DFT results

The (10-1) surface of Sr5CaTe6 in C2/m (ending in Sr5CaTe6 over Sr5CaTe6) was studied in r2SCAN+rVV10, where its outward displacement of the outermost Te atoms relative to the slab centre equals 0.06 Å, its outward displacement of the outermost Sr atoms relative to the slab centre equals -0.07 Å and its outward displacement of the outermost Ca atoms relative to the slab centre equals -0.19 Å.
The (10-1) surface of Ba2InSn in P2_1/m (2 Ba termination above InSn) was studied in r²SCAN, where its outward displacement of the outermost Ba atoms relative to the slab centre equals -0.03 Å.
Within r²SCAN, the (011) surface of CeYbS3 in Cmcm (S termination above S, S and Ce2Yb2) is found to have an outward displacement of the outermost S atoms relative to the slab centre of -0.22 Å.
Within r²SCAN, the (111) surface of Mn3InC in Pm-3m (a half-occupied layer of C termination above Mn3In) is found to have an outward displacement of the outermost C atoms relative to the slab centre of -0.30 Å.
Within r²SCAN, the (010) surface of La3C3Cl2 in P2_1/c (C termination above Cl) is found to have an outward displacement of the outermost C atoms relative to the slab centre of -0.39 Å.
Within r²SCAN, the (0001) surface of LaVGe3 in P63/mmc (ending in half a plane of V over LaGe3) is found to have an outward displacement of the outermost V atoms relative to the slab centre of -0.35 Å.
Within r2SCAN+rVV10, the (010) surface of C7H8BNO2 in P2_12_12_1 (H (out of H2N) termination above 2 H (out of H2O), C (out of CH), C2H (out of C3H2), O, CH (out of C3H2), H (out of CH), 2 C, B, H, O (out of H2O), HN (out of H2N) and C) is found to have an outward displacement of the outermost H atoms relative to the slab centre of 0.02 Å.
The (021) surface of Fe6Ge5 in C2/m (ending in Ge (out of 3 Ge) over 2 Ge (out of 3 Ge) and 2 Fe) was studied in r²SCAN, where its outward displacement of the outermost Ge atoms relative to the slab centre equals 0.09 Å.